Calculated properties

DFT-r2SCAN gives Y2Ru5AlSi2 [P4/mbm] an intraband plasma frequency of 3.31 eV, a Fermi-surface rms average of vF of 3.50 ×10⁵ m/s, a ρλ of 17.9 ×10⁻¹⁶ Ω m², a minimum unscreened plasma frequency of 2.40 eV, a highest plasma frequency ωp in any direction of 4.61 eV and a ρ × λ (best axis) of 10.1 ×10⁻¹⁶ Ω m².
r²SCAN+rVV10 gives Y5Se5S2 [C2/m, no. 12] an intraband plasma frequency of 2.05 eV, a Fermi-surface rms average of vF of 5.61 ×10⁵ m/s, a ρλ of 66.9 ×10⁻¹⁶ Ω m², a minimum unscreened plasma frequency of 1.01 eV, a highest plasma frequency ωp in any direction of 3.03 eV and a ρ × λ (best axis) of 31.5 ×10⁻¹⁶ Ω m².
DFT-r2SCAN gives AcPdPtO6 [P-31c, no. 163] an intraband plasma frequency of 1.22 eV, a Fermi-surface rms average of vF of 1.17 ×10⁵ m/s, a ρλ of 41.7 ×10⁻¹⁶ Ω m², a minimum unscreened plasma frequency of 1.19 eV, a highest plasma frequency ωp in any direction of 1.27 eV and a ρ × λ (best axis) of 37.9 ×10⁻¹⁶ Ω m².
DFT-r2SCAN gives ScHfNiIr [F-43m, no. 216] an intraband plasma frequency of 3.68 eV, a Fermi-surface rms average of vF of 3.49 ×10⁵ m/s and a ρλ of 13.8 ×10⁻¹⁶ Ω m².
DFT-r2SCAN gives In2Sn7 [P-31m, no. 162] an intraband plasma frequency of 9.02 eV, a Fermi-surface rms average of vF of 13.3 ×10⁵ m/s, a ρλ of 8.43 ×10⁻¹⁶ Ω m², a minimum unscreened plasma frequency of 8.30 eV, a highest plasma frequency ωp in any direction of 9.36 eV and a ρ × λ (best axis) of 7.93 ×10⁻¹⁶ Ω m².
DFT-r2SCAN predicts that CaRhAs [P-62m, no. 189] has an intraband plasma frequency of 3.80 eV, a Fermi-surface rms average of vF of 7.10 ×10⁵ m/s, a ρλ of 25.1 ×10⁻¹⁶ Ω m², a minimum unscreened plasma frequency of 0.97 eV, a highest plasma frequency ωp in any direction of 6.44 eV and a ρ × λ (best axis) of 8.85 ×10⁻¹⁶ Ω m².
DFT-r2SCAN predicts that BiRhTe [Pmn21, no. 31] has an intraband plasma frequency of 2.47 eV, a Fermi-surface rms average of vF of 5.16 ×10⁵ m/s, a ρλ of 42.6 ×10⁻¹⁶ Ω m², a minimum unscreened plasma frequency of 1.98 eV, a highest plasma frequency ωp in any direction of 2.84 eV and a ρ × λ (best axis) of 33.0 ×10⁻¹⁶ Ω m².
DFT-r2SCAN predicts that Zr2TiAg [P4/mmm, no. 123] has an intraband plasma frequency of 3.18 eV, a Fermi-surface rms average of vF of 3.11 ×10⁵ m/s, a ρλ of 17.0 ×10⁻¹⁶ Ω m², a minimum unscreened plasma frequency of 2.40 eV, a highest plasma frequency ωp in any direction of 3.51 eV and a ρ × λ (best axis) of 14.1 ×10⁻¹⁶ Ω m².
DFT-r2SCAN predicts that Fe3W4N8 [C2/m, no. 12] has an intraband plasma frequency of 2.29 eV, a Fermi-surface rms average of vF of 2.76 ×10⁵ m/s, a ρλ of 29.0 ×10⁻¹⁶ Ω m², a minimum unscreened plasma frequency of 1.02 eV, a highest plasma frequency ωp in any direction of 2.93 eV and a ρ × λ (best axis) of 19.2 ×10⁻¹⁶ Ω m².
DFT-r2SCAN gives CaNi [Pnma, no. 62] an intraband plasma frequency of 2.85 eV, a Fermi-surface rms average of vF of 4.28 ×10⁵ m/s, a ρλ of 27.2 ×10⁻¹⁶ Ω m², a minimum unscreened plasma frequency of 2.46 eV, a highest plasma frequency ωp in any direction of 3.36 eV and a ρ × λ (best axis) of 17.6 ×10⁻¹⁶ Ω m².
DFT-r2SCAN gives LaFeSn3 [I4mm, no. 107] an intraband plasma frequency of 3.35 eV, a Fermi-surface rms average of vF of 4.91 ×10⁵ m/s, a ρλ of 24.2 ×10⁻¹⁶ Ω m², a minimum unscreened plasma frequency of 3.17 eV, a highest plasma frequency ωp in any direction of 3.43 eV and a ρ × λ (best axis) of 23.4 ×10⁻¹⁶ Ω m².
DFT-r2SCAN gives La2Ir2Al [Cmce, no. 64] an intraband plasma frequency of 3.20 eV, a Fermi-surface rms average of vF of 3.32 ×10⁵ m/s, a ρλ of 17.3 ×10⁻¹⁶ Ω m², a minimum unscreened plasma frequency of 2.72 eV, a highest plasma frequency ωp in any direction of 3.81 eV and a ρ × λ (best axis) of 13.1 ×10⁻¹⁶ Ω m².